Simulation summary

Crystal; Space group; Method; Electron effective mass m* [m0]
monoclinic TlAlV2O8; C2/m; r2SCAN; 2.50
monoclinic KZrF5·H2O; P21/c; r2SCAN; 23.00
orthorhombic Sr5Al2Sb6; Pnma; r2SCAN+rVV10; 1.40
monoclinic Ca2AlTaO6; P21/c; r2SCAN; 1.80
Rb2NaScCl6; Fm-3m; r2SCAN+rVV10; 3.90
KHoMo2O8; Pbcn; r2SCAN; 4.10
Cd2P3Cl; C2/c; r2SCAN; 0.39
monoclinic LiScCl4; P2/m; r2SCAN+rVV10; 1.90
triclinic NaIn2TiI6; P1; r2SCAN+U+rVV10; 4.70
tetragonal Li4TiSe4; I-42m; r2SCAN; 1.50
triclinic Y6PtI10; P-1; r2SCAN+rVV10; 0.79
triclinic C16H12N2O; P1; r2SCAN+rVV10; 21.00
Cs2Cd2S3; C2/m; r2SCAN+rVV10; 0.31
monoclinic magnesium sulfite; P21/c; r2SCAN; 4.30
tetragonal MgAs2O4; P42/mbc; r2SCAN; 1.10
rhombohedral K4HgSb2; R-3m; r2SCAN+rVV10; 0.28
monoclinic BaSr2Al2As4; C2/m; r2SCAN+rVV10; 0.34
Bi2O2(C4O4); C2/m; r2SCAN+rVV10; 2.70
C18H10N2SSe; Pmn21; r2SCAN+rVV10; 4.90
triclinic Nd4V5Si4O22; P-1; r2SCAN+U; 1.50
triclinic C30H22Co2N4O10; P-1; r2SCAN+rVV10; 2.00
rhombohedral TlSrTeBr; R3m; r2SCAN+rVV10; 0.31
orthorhombic CdAsP; I212121; r2SCAN; 0.27
orthorhombic BaCeAgSe2S; Cmcm; r2SCAN+rVV10; 0.87